Simulation summary

PBEsol gives bismuth scandate (BiScO3) in Pnma (+1.5% [100] uniaxial strain) (remark: doubtful) a directionally averaged hole effective mass (harmonic mean) of 1.023 m_e.
PBE+D3(BJ) predicts that In2Ga2AlP5 in R3m (at p = 1 GPa) has a directionally averaged hole effective mass (harmonic mean) of 0.223 m_e.
PBEsol gives Ba2ZrTiO6 in Pmm2 (remark: doubtful) a directionally averaged hole effective mass (harmonic mean) of 1.279 m_e.
GLLB-SC predicts that a sheet of MoS2 (-1.2% biaxial strain in its plane) has a directionally averaged hole effective mass (harmonic mean) of 0.555 m_e.
LDA predicts that InGaSSe in P3m1 (biaxial ε∥ = -3%, (0001) plane) has a directionally averaged hole effective mass (harmonic mean) of 0.372 m_e.
LDA predicts that ordered AlAs0.875Sb0.125 in Pm (-1.2% [010] uniaxial strain) has a directionally averaged hole effective mass (harmonic mean) of 0.282 m_e.
GLLB-SC gives Li8HfO6 in R-3 (+3% [0001] uniaxial strain) a directionally averaged hole effective mass (harmonic mean) of 1.997 m_e.
MS2 gives ordered Ga0.5Al0.5P in P3m1 a directionally averaged hole effective mass (harmonic mean) of 0.344 m_e.